Calculated properties

formula & space group & system & functional & remark & result \\
\hline
baddeleyite-type HfO$_2$ & - & complex of a Nb substitutional on Hf and the O vacancy, charge 0, spin 1/2, on the O site with 4 Hf at a mean 2.20 Å, about C1 symmetry, nucleus: Hf with 6 O at 2.03 to 2.24 Å, 3.41 Å from the atom with the most spin & DFT-HSE06 & - & N↑ − N↓ in the atom's Voronoi cell 0.000 electrons; atomic d spin population ρ$_d$ (PAW sphere) 0.004 electrons \\
monoclinic ZrO$_2$ & P2$_1$/c & complex of a Cl substitutional on O and an Y substitutional on Zr, charge -1, spin 1/2, on the O site with 3 Zr at a mean 2.09 Å, about C1 symmetry, nucleus: Zr with 7 O at 2.00 to 2.34 Å, 3.29 Å from the atom with the most spin & DFT-HSE06 & - & N↑ − N↓ in the atom's Voronoi cell 0.017 electrons; integrated s spin density inside the atomic PAW sphere 0.001 electrons; atomic d spin population ρ$_d$ (PAW sphere) 0.011 electrons \\
HfSiO4 & I41/amd & Bi on Hf's site, charge 0, spin 1/2, about D2d symmetry, nucleus: Hf with 8 O at 2.09 to 2.26 Å, 6.6 Å from the atom with the most spin, mean of 4 alike & PBEsol on HSE06 geometries & - & N↑ − N↓ in the atom's Voronoi cell 0.001 electrons \\
GaAs & - & complex of a Sn substitutional on Ga and the Ga vacancy, charge -1, spin 1/2, about C1 symmetry, nucleus: Sn with 4 As at 2.58 to 2.61 Å, part of the defect, 4.6 Å from the atom with the most spin & PBEsol on HSE06 geometries & probably depends on the cell's size; sensitive to the k-mesh & N↑ − N↓ in the atom's Voronoi cell 0.001 electrons \\
alpha-Al$_2$O$_3$ & R$\bar{3}$c & complex of a C substitutional on O and a Ge substitutional on Al, charge +1, spin 1, about C1 symmetry, nucleus: Al with 5 O at 1.79 to 1.99 Å and 1 C at 2.19 Å, 2.19 Å from the atom with the most spin & r²SCAN on HSE06 geometries & - & N↑ − N↓ in the atom's Voronoi cell 0.060 electrons \\
4H-SiC & P63mc & Au on Si's site, 4H polytype, charge +1, spin 1, on the hexagonal site of Si, about Cs symmetry, nucleus: C with 3 Si at 1.87 to 1.90 Å and 1 Au at 2.09 Å, 3.45 Å from the atom with the most spin, mean of 2 alike & r²SCAN on HSE06 geometries & the ground state is unsure & N↑ − N↓ in the atom's Voronoi cell 0.159 electrons \\
Si & - & complex of Au at a substitutional site and Se at a substitutional site, charge 0, spin 1/2, about Cs symmetry, nucleus: Si with 4 Si at 2.36 to 2.37 Å, 5.9 Å from the atom with the most spin, mean of 2 alike & DD-PBE0 on HSE06 geometries & sensitive to the k-mesh & N↑ − N↓ in the atom's Voronoi cell 0.036 electrons \\
α-quartz SiO$_2$ & P3$_2$21 & complex of an Al substitutional on Si and a Sn substitutional on Si, charge 0, spin 1/2, about C1 symmetry, nucleus: Si with 4 O at 1.61 to 1.62 Å, 3.68 Å from the atom with the most spin & DFT-HSE06 & HSE06, which gave the structure, may spread the hole too far & N↑ − N↓ in the atom's Voronoi cell -0.001 electrons; integrated s spin density inside the atomic PAW sphere -0.001 electrons; p contribution to the site's PAW-sphere spin magnetisation -0.001 electrons; atomic d spin population ρ$_d$ (PAW sphere) 0.002 electrons \\